hafnon (HfSiO4), defect pair of a missing O atom and substitutional Ti on the Hf site, charge 0, atom: Si with 3 O at 1.65 to 1.68 Å, 1.4 Å from the defect; r²SCAN ΔSCF (remark: such values missed their lab check; the frozen core may make Si's shifts 10 to 20% too large); Si 2p core-level shift relative to the perfect crystal -1.18 eV; initial-state term of ΔEB(Si 2p) (defective minus perfect crystal) -0.29 eV; core-hole screening component of the silicon 2p XPS chemical shift vs. the defect-free crystal -0.89 eV
nitrided SiO2/Si(001), Si atom (bonded to 3 O at 1.61 to 1.62 Å and 1 Cl at 2.00 Å; bonded to the added Cl; 5.6 Å into the amorphous SiO2 from the other interface) at a Si dangling bond (backed by three O) with added Cl (charge 0; 5.7 Å into the amorphous SiO2 from the interface) in a stack; PBEsol ΔSCF on HSE06 geometries (remark: atoms' shifts narrowly missed their lab check; one small model of the interface; the frozen core made Si's shifts 12% too large in test molecules; includes this model's interface dipole); ΔEB(Si 2p) referenced to the mean EB inside the Si without the defect 3.89 eV; Si 2p initial-state shift with respect to the average binding energy in the interior of the silicon without the defect 1.82 eV; final-state contribution to the Si 2p core-level shift relative to the mean line inside defect-free Si 2.07 eV
orthorhombic Hf0.5Zr0.5O2(100) slab supported on non-crystalline SiO2, Si atom (bonded to 1 H at 1.42 Å and 3 O at 1.61 to 1.66 Å; bonded to the added H; 1.1 Å into the amorphous SiO2 from the interface) at an O vacancy with added 2 H (charge 0; 0.3 Å into the amorphous SiO2 from the interface) in a stack; r²SCAN ΔSCF on HSE06 geometries (remark: atoms' shifts narrowly missed their lab check; one small model of the interface; the alloy is an ordered stand-in; atoms move off their sites; the frozen core made Si's shifts 12% too large in test molecules); Si 2p BE shift (reference: mean peak position inside the amorphous SiO2, defect absent) -0.60 eV
amorphous InGaZnO4 with an amorphous SiO2 overlayer, Si atom (bonded to 3 O at 1.62 to 1.65 Å and 1 Si at 2.39 Å; 1.3 Å from the defect's centre; 3.8 Å into the amorphous SiO2 from the interface) at an O vacancy (charge 0; 3.2 Å into the amorphous SiO2 from the interface) in a stack; r²SCAN ΔSCF on HSE06 geometries (remark: atoms' shifts narrowly missed their lab check; one small model of the interface; the frozen core made Si's shifts 12% too large in test molecules); Si 2p BE shift (reference: mean peak position inside the amorphous SiO2, defect absent) -0.95 eV
single-layer MoS2 with an amorphous SiO2 overlayer, Si atom (bonded to 3 O at 1.61 to 1.65 Å and 1 Si at 2.43 Å; 1.4 Å from the defect's centre; 7.1 Å into the amorphous SiO2 from the other interface) at an O vacancy (charge 0; 7.6 Å into the amorphous SiO2 from the interface) in a stack; HSE06 ΔSCF on HSE06+D3(BJ) geometries (remark: atoms' shifts narrowly missed their lab check; one small model of the interface; the frozen core made Si's shifts 12% too large in test molecules); Si 2p BE shift (reference: mean peak position inside the amorphous SiO2, defect absent) -0.70 eV
HfO2/SiO2 on (001) Si0.75Ge0.25 coherently strained to silicon, Si atom (bonded to 1 S at 2.11 Å, 2 Ge at 2.34 Å and 1 Si at 2.42 Å; bonded to the added S; 0.9 Å into the Si0.75Ge0.25 from the Si0.75Ge0.25/SiO2 interface at the channel's lower face) at a Si dangling bond (backed by two Ge and one Si) with added S (charge -1; 0.2 Å into the Si0.75Ge0.25 from the Si0.75Ge0.25/SiO2 interface at the channel's lower face) in a stack; r²SCAN ΔSCF on HSE06 geometries (remark: atoms' shifts narrowly missed their lab check; one small model of the interface; the alloy is an ordered stand-in; the frozen core made Si's shifts 12% too large in test molecules); Si 2p CLS vs. the mean BE in the defect-free Si0.75Ge0.25 interior 0.33 eV
SiO2/4H-SiC(1-100) interface, Si atom (bonded to 4 C at 1.86 to 1.89 Å; 2.6 Å from the defect's centre; 4.7 Å into the 4H-SiC from the interface) at interstitial H (charge +1; 2.9 Å into the 4H-SiC from the interface) in a stack; r²SCAN ΔSCF on HSE06 geometries (remark: atoms' shifts narrowly missed their lab check; one small model of the interface; the frozen core made Si's shifts 12% too large in test molecules); Si 2p core-level shift (CLS) referenced to the same atom in the defect-free cell 0.46 eV
Si3N4 on polar-face Al0.25Ga0.75N, Si atom (bonded to 3 N at 1.76 to 1.83 Å and 1 Si at 2.58 Å; 1.3 Å from the defect's centre; 3.3 Å into the amorphous Si3N4 from the interface at the N face (000-1) of Al0.25Ga0.75N) at an N vacancy (charge +1; 4.0 Å into the amorphous Si3N4 from the interface at the N face (000-1) of Al0.25Ga0.75N) in a stack; PBEsol ΔSCF on HSE06 geometries (remark: atoms' shifts narrowly missed their lab check; one small model of the interface; the frozen core made Si's shifts 12% too large in test molecules); Si 2p core-level shift (CLS) referenced to the same atom in the defect-free cell 0.53 eV; initial-state part of the defect-induced Si 2p BE shift (same atom, with vs. without the defect) 1.02 eV; ΔEB^final(Si 2p), screening term only, vs. the same atom without the defect -0.49 eV
4H-SiC (P63mc), defect pair of a Si-on-C antisite and a Si-on-C antisite, 4H polytype, charge +2, on the C site with 4 Si at 1.88 to 1.90 Å, atom: Si with 5 Si at 2.18 to 2.55 Å, part of the defect; HSE06 ΔSCF on r²SCAN geometries (remark: such values missed their lab check; the frozen core may make Si's shifts 10 to 20% too large); Si 2p core-level shift with respect to the site-averaged pristine bulk value -0.89 eV
SiO2 on Si0.75Ge0.25(001) strained to Si, Si atom (bonded to 1 H at 1.70 Å, 3 Si at 2.32 to 2.33 Å and 1 Ge at 2.56 Å; bonded to the added H; 7.7 Å into the Si0.75Ge0.25 from the interface) at interstitial H (charge -1; 8.7 Å into the Si0.75Ge0.25 from the interface) in a stack; HSE06 ΔSCF (remark: atoms' shifts narrowly missed their lab check; one small model of the interface; the alloy is an ordered stand-in; the frozen core made Si's shifts 12% too large in test molecules); Si 2p CLS vs. the mean BE in the defect-free Si0.75Ge0.25 interior -0.49 eV
SiO2 on polar-face GaN, Si atom (bonded to 2 O at 1.57 to 1.67 Å, 1 N at 1.80 Å and 1 Si at 2.37 Å; 1.5 Å from the defect's centre; 1.0 Å into the amorphous SiO2 from the interface at the N face (000-1) of GaN) at an O vacancy (charge 0; 1.3 Å into the amorphous SiO2 from the interface at the N face (000-1) of GaN) in a stack; HSE06 ΔSCF (remark: atoms' shifts narrowly missed their lab check; one small model of the interface; the frozen core made Si's shifts 12% too large in test molecules); Si 2p BE shift (reference: mean peak position inside the amorphous SiO2, defect absent) -1.61 eV
hexagonal La2O3, defect pair of substitutional Si on the La site and substitutional Ge on the La site, charge 0, atom: Si with 4 O at 1.64 to 1.67 Å, part of the defect; PBEsol ΔSCF on r²SCAN geometries (remark: such values missed their lab check; the frozen core may make Si's shifts 10 to 20% too large); Si 2p core-level shift with respect to Si_La in the +1 charge state -0.34 eV
Si0.5Ge0.5 biaxially strained to match the underlying Si(001) substrate, Si atom (bonded to 2 Si at 2.36 to 2.37 Å and 1 Ge at 2.56 Å; 2.0 Å from the defect's centre; 0.8 Å into the Si from the interface) at a Ge vacancy (charge 0; 0.7 Å into the Si0.5Ge0.5 from the interface) in a stack; r²SCAN ΔSCF on HSE06 geometries (remark: atoms' shifts narrowly missed their lab check; one small model of the interface; includes a wider rearrangement of the stack; atoms move off their sites; the frozen core made Si's shifts 12% too large in test molecules; includes this model's interface dipole); Si 2p CLS vs. the mean BE in the defect-free Si0.5Ge0.5 interior -0.06 eV
Si3N4/Si(001) stack, Si atom (bonded to 1 H at 1.43 Å and 3 N at 1.71 to 1.76 Å; bonded to the added H; 3.6 Å into the amorphous Si3N4 from the interface) at interstitial H (charge -1; 4.6 Å into the amorphous Si3N4 from the interface) in a stack; PBEsol ΔSCF on HSE06 geometries (remark: atoms' shifts narrowly missed their lab check; one small model of the interface; the frozen core made Si's shifts 12% too large in test molecules); Si 2p core-level shift (CLS) referenced to the same atom in the defect-free cell -1.26 eV; initial-state part of the defect-induced Si 2p BE shift (same atom, with vs. without the defect) -1.25 eV; ΔEB^final(Si 2p), screening term only, vs. the same atom without the defect -0.01 eV
SiO2 on strained Si0.5Ge0.5(001) lattice-matched in plane to Si, Si atom (bonded to 2 O at 1.65 to 1.66 Å and 2 Si at 2.30 to 2.32 Å; 2.5 Å from the defect's centre; 0.8 Å into the Si0.5Ge0.5 from the interface) at interstitial H (charge -1; 3.3 Å into the Si0.5Ge0.5 from the interface) in a stack; HSE06 ΔSCF (remark: atoms' shifts narrowly missed their lab check; one small model of the interface; the alloy is an ordered stand-in; the frozen core made Si's shifts 12% too large in test molecules); Si 2p core-level shift (CLS) referenced to the same atom in the defect-free cell -0.72 eV